According to DFT (r2SCAN), Na<sub>3</sub>Li<sub>4</sub>Sn<sub>2</sub> (P-3m1) has a computed band gap of 0.00 eV.

According to DFT (r2SCAN), KNO<sub>2</sub> (Cm) has an average electron effective mass of 10.00 m_0.

At the DFT (r2SCAN) level, HfPd<sub>2</sub>Pt<sub>5</sub> (Fmmm) shows an interband part of Im ε(ω) at a photon energy of 3 eV of 12 and an interband part of Im ε(ω) at a photon energy of 5 eV of 8.2.

According to hybrid DFT (HSE06), MgHgTe<sub>2</sub> (Pmn2<sub>1</sub>) has a computed minimum direct band gap of 1.37 eV, a computed E<sub>g</sub>^SOC of 1.13 eV and a computed min. direct gap (incl. SOC) of 1.13 eV.